{"formula": "pristine molybdenum (110) substrate", "case": "surface Mo atom (bonded to 10 Mo, and to I of the adsorbate; level with the adsorbate-free surface's top heavy atom; one of 6 alike) beside intact adsorbed TiI4, coverage 0.89 per nm²", "xc": "r²SCAN ΔSCF on r²SCAN+rVV10 geometries", "remark": "its lab check passed, but had no case like this; partly dissociated, with a bond stretched by over 18%; at best metastable, as a reacted form is lower", "Mo 3d5/2 core-level binding energy relative to E_F (calibrated against one experimental peak) [eV]": 227.66, "Mo 3d5/2 core-level shift with respect to the substrate line [eV]": -0.24, "Mo 3d5/2 BE shift from the substrate line (initial-state part only) [eV]": -0.09, "relaxation contribution to the Mo 3d5/2 chemical shift with respect to the substrate peak [eV]": -0.15}
{"formula": "bare θ-TaN(0001), ending in Ta", "case": "Mo atom (in F4Mo; bonded to 4 F, and to Ta of the surface) of reacted MoF6 (split into F4Mo (on Ta) and 2 × F (on Ta)), coverage 1.12 per nm²", "xc": "RPBE ΔSCF on r²SCAN+rVV10 geometries", "remark": "its lab check passed, but had no case like this; the surface is metastable, as it has a lower form; its calibration, in a metal, may not carry over; other products may be lower; less sure for a transition metal in a compound", "Mo 3d5/2 core-level binding energy relative to E_F (calibrated against one experimental peak) [eV]": 229.07}
{"formula": "amorphous SiO₂ layer between (110)-oriented molybdenum electrodes with an additional 1.8 oxygen atoms per square nanometre", "case": "Mo atom (bonded to 1 C at 2.20 Å, 1 Si at 2.58 Å and 8 Mo at 2.58 to 3.19 Å; bonded to the added C; in the electrode's outer plane) at C on O's site (1.4 Å outside the electrode's outer plane) in a stack", "xc": "r²SCAN ΔSCF", "remark": "atoms' shifts narrowly missed their lab check; one small model of the interface; the stack has a lower, rebuilt form", "Fermi-level-referenced Mo 3d5/2 binding energy (calibrated with one measured line) [eV]": 227.77, "Mo 3d BE shift vs. the mean BE inside the defect-free electrode [eV]": -0.30}